Simulation summary

| Formula | Space group | Case | Method | Remark | Change in rigid work of separation per H atom relative to the pure crystal [eV] | Rigid-block cohesive strength estimated at the separation of maximum traction in r2SCAN [GPa] | Relative change in peak traction compared with the pure crystal, estimated at the r2SCAN peak opening [%] |
|---|---|---|---|---|---|---|---|
| Ru (elemental ruthenium) | P6_3/mmc, no. 194 | brittle cleavage on a (0001) plane containing an interstitial hydrogen layer, 5.26 H atoms/nm² (1 per 3 primitive surface cells), charge-neutral supercell, cleaved between atomic layers 2.13 Å apart | r2SCAN+rVV10 on r2SCAN geometries | not checked against measurements | -1.09 | 37.7 | -10.2 |
| GaAs (gallium monoarsenide) | F-43m, no. 216 | brittle cleavage on a (110) plane containing an interstitial hydrogen layer, 4.4 H nm⁻² = 1 H per 2D primitive cell, cell charge q = 0, layer spacing d = 2.00 Å at the cut, both sides (Ga + As)-terminated | r2SCAN+rVV10 on r2SCAN geometries | not checked against measurements; the guests' form in the crystal is probably only metastable | -2.07 | 11.6 | -32.8 |